crystal	symmetry	case	functional	remark	result
PbClBr	Pnma	Pb-site In (In_Pb), 1 of 8 replaced	DFT (LDA)	-	total magnetic moment per cell 1 μB; maximum site-projected spin moment 0.343 μB
Sr4RuGaO8	Cmmm	neutral Sr vacancy (site 1 of 2), 28-atom cell	PBE0-1/3	not the ground state	total magnetic moment per cell 4 μB
Y4InS2	P21/m	-	AM05	-	DOS near EF (about ±0.4 eV) 0.642 states/eV per atom
RbPdF6	-	thin (11-20)-oriented layer, approximately 8 Å thick, indexed in the unit cell of the ordered structure	WC	doubtful: the average over energy may be far from the value at the Fermi level itself, and can even change the other way	DOS near EF (about ±0.2 eV) 1.591 states/eV per atom
Ca2Zn4AlSn3	C222	-	MACE-MPA-0 (machine-learned potential)	-	average volume per atom 22.7 A^3/atom
CsKNa2Se2	P21/m	-	GW (G₀W₀@PBEsol)	-	calculated bandgap 3.35 eV
ordered NiSe0.5S1.5	-	free-standing 2D crystal	DFT-PBEsol	-	ionization energy 5.46 eV
WZn6	Fm-3m	Cr substituting for W, 1 in 4	DFT-r2SCAN	-	degree of spin polarisation around EF -45.95 %; maximum site-projected spin moment 2.733 μB